[DFT-PBEsol] Ti3WGe8 (space group Amm2): near-Fermi-level density of states (DOS, window half-width ≈ 0.4 eV) = 0.559 states/eV per atom
[DFT-PBEsol] NaMo6Se8 (space group R-3), ε_biax = -2.4% in the (0001) plane: near-Fermi-level density of states (DOS, window half-width ≈ 0.4 eV) = 0.528 states/eV per atom, energy difference ΔE with respect to the unstrained lattice = 7.399 meV atom⁻¹, average of the two in-plane principal stresses (tension taken as positive) = -2.437 GPa
[DFT (LDA)] Pd2Se3S (space group Pc), external pressure of 3 GPa: near-Fermi-level density of states (DOS, window half-width ≈ 0.4 eV) = 0.557 states/eV per atom
[DFT (LDA)] In6N5P (space group P3m1), ε_biax = -0.8% in the (0001) plane: near-Fermi-level density of states (DOS, window half-width ≈ 0.4 eV) = 0.070 states/eV per atom
[r²SCAN+SOC] Hf3ZrTi2N6 (space group P-1), -0.8% biaxial strain in the (001) plane: near-Fermi-level density of states (DOS, window half-width ≈ 0.4 eV) = 0.356 states/eV per atom
[PBE+D3(BJ)] Sn2SSe3 (space group P-3m1), on the lattice of Mo2SSe3 (remark: doubtful): near-Fermi-level density of states (DOS, window half-width ≈ 0.4 eV) = 0.585 states/eV per atom
[DFT-PBEsol] HfW3Mo2N6 (space group P-3m1): near-Fermi-level density of states (DOS, window half-width ≈ 0.4 eV) = 0.391 states/eV per atom
[vdW-DF-cx] TaMo3S8 (space group P-6m2), (0001) in-plane biaxial strain of +4.5%, no out-of-plane cell relaxation: near-Fermi-level density of states (DOS, window half-width ≈ 0.4 eV) = 0.198 states/eV per atom, energy difference ΔE with respect to the unstrained lattice = 58.54 meV atom⁻¹, average of the two in-plane principal stresses (tension taken as positive) = 10.61 GPa
[MS2] NiSi (space group Cmmm): near-Fermi-level density of states (DOS, window half-width ≈ 0.4 eV) = 0.312 states/eV per atom
[DFT (LDA)] orthorhombic perovskite SrRuO3: near-Fermi-level density of states (DOS, window half-width ≈ 0.4 eV) = 0.832 states/eV per atom
[DFT-PBEsol] Ta3Nb4N7 (space group C2/m), external pressure of 6 GPa: near-Fermi-level density of states (DOS, window half-width ≈ 0.4 eV) = 0.379 states/eV per atom
[DFT-PBE] ZnBa2Ca2Pd3O8 (space group P4/mmm): near-Fermi-level density of states (DOS, window half-width ≈ 0.4 eV) = 0.219 states/eV per atom
[DFT-PBE] HfWO4 (space group Pmn21), ε_biax = +1.2% in the (001) plane: near-Fermi-level density of states (DOS, window half-width ≈ 0.4 eV) = 0.385 states/eV per atom, energy difference ΔE with respect to the unstrained lattice = 2.729 meV atom⁻¹, average of the two in-plane principal stresses (tension taken as positive) = 2.958 GPa
[revPBE] CaNaO2 (space group P4/mmm) (remark: doubtful): near-Fermi-level density of states (DOS, window half-width ≈ 0.4 eV) = 1.076 states/eV per atom
[DFT-PBE] Li2SrTa2Te7 (space group I4/mmm): near-Fermi-level density of states (DOS, window half-width ≈ 0.4 eV) = 0.475 states/eV per atom
[DFT-PBE] CrWVO6 (space group P-421m), ε_biax = +2.4% in the (001) plane: near-Fermi-level density of states (DOS, window half-width ≈ 0.4 eV) = 0.306 states/eV per atom, spin polarization near EF = 52.08 %, highest spin moment of any atom = 2.344 Bohr magnetons
[DFT-PBE] V3TiS4Se4 (space group P-6m2): near-Fermi-level density of states (DOS, window half-width ≈ 0.4 eV) = 0.426 states/eV per atom, spin polarization near EF = -4.99 %, highest spin moment of any atom = 1.085 Bohr magnetons
[DFT-PBE] TiWTaC3 (space group C2/c): near-Fermi-level density of states (DOS, window half-width ≈ 0.4 eV) = 0.355 states/eV per atom
[DFT-PBE] Co6HfZr2Si6 (space group C2/m), +1.5% uniaxial strain along [100], other dimensions held: near-Fermi-level density of states (DOS, window half-width ≈ 0.4 eV) = 0.596 states/eV per atom, energy difference ΔE with respect to the unstrained lattice = 2.969 meV atom⁻¹, axial stress under uniaxial loading (tensile positive) = 4.748 GPa
[DFT-PBE] CaMgCuS3 (space group P-62c) (remark: doubtful): near-Fermi-level density of states (DOS, window half-width ≈ 0.4 eV) = 0.519 states/eV per atom
[RPBE] Ti8C5 (space group R-3m): near-Fermi-level density of states (DOS, window half-width ≈ 0.4 eV) = 0.505 states/eV per atom
[DFT-PBE] CrTaNb4N6 (space group P3m1): near-Fermi-level density of states (DOS, window half-width ≈ 0.4 eV) = 0.288 states/eV per atom, spin polarization near EF = 33.95 %, highest spin moment of any atom = 0.695 Bohr magnetons
[r²SCAN+rVV10] RuFe2Pd (space group P4/mmm) (remark: doubtful): near-Fermi-level density of states (DOS, window half-width ≈ 0.4 eV) = 0.737 states/eV per atom, highest spin moment of any atom = 3.368 Bohr magnetons
[DFT-r2SCAN] Zr3Nb2O10 (space group C2/m), -2.4% strain applied along the [100] axis (remark: doubtful: the average over energy may be far from the value at the Fermi level itself, and can even change the other way): near-Fermi-level density of states (DOS, window half-width ≈ 0.4 eV) = 0.483 states/eV per atom
[DFT-PBE] NbSn2 (space group Fddd), +0.5% strain applied along the [010] axis: near-Fermi-level density of states (DOS, window half-width ≈ 0.4 eV) = 0.506 states/eV per atom
[DFT-PBEsol] Fe7Pt8Ni (space group Cmmm), ε_biax = -3% in the (001) plane: near-Fermi-level density of states (DOS, window half-width ≈ 0.4 eV) = 0.916 states/eV per atom, spin polarization near EF = -28.71 %, highest spin moment of any atom = 2.842 Bohr magnetons, energy difference ΔE with respect to the unstrained lattice = 37.80 meV atom⁻¹, average of the two in-plane principal stresses (tension taken as positive) = -15.15 GPa
[DFT-r2SCAN] IrNi5Cu2Al8 (space group Cmmm): near-Fermi-level density of states (DOS, window half-width ≈ 0.4 eV) = 0.346 states/eV per atom
[DFT-PBE] Ti2RuIrO8 (space group Cmm2), -1% uniaxial strain along [010]: near-Fermi-level density of states (DOS, window half-width ≈ 0.4 eV) = 0.431 states/eV per atom, spin polarization near EF = -1.92 %, highest spin moment of any atom = 0.603 Bohr magnetons, energy difference ΔE with respect to the unstrained lattice = 1.161 meV atom⁻¹, axial stress under uniaxial loading (tensile positive) = -3.140 GPa
[DFT-PBE] Zr8CN7 (space group C2/m), +2.4% uniaxial strain along [100]: near-Fermi-level density of states (DOS, window half-width ≈ 0.4 eV) = 0.313 states/eV per atom, energy difference ΔE with respect to the unstrained lattice = 7.247 meV atom⁻¹, axial stress under uniaxial loading (tensile positive) = 8.100 GPa
[DFT-r2SCAN] TiVSi2 (space group Pmm2), ε_biax = +1.2% in the (010) plane: near-Fermi-level density of states (DOS, window half-width ≈ 0.4 eV) = 0.635 states/eV per atom, energy difference ΔE with respect to the unstrained lattice = 1.767 meV atom⁻¹, average of the two in-plane principal stresses (tension taken as positive) = 1.958 GPa
[DFT-PBE] Si2CGe (space group P3m1), ε_biax = +3% in the (0001) plane: near-Fermi-level density of states (DOS, window half-width ≈ 0.4 eV) = 0.153 states/eV per atom, average of the two in-plane principal stresses (tension taken as positive) = 6.072 GPa
[DFT-PBEsol] VO2 (space group P21/c): near-Fermi-level density of states (DOS, window half-width ≈ 0.4 eV) = 0.420 states/eV per atom, spin polarization near EF = 94.67 %, highest spin moment of any atom = 1.048 Bohr magnetons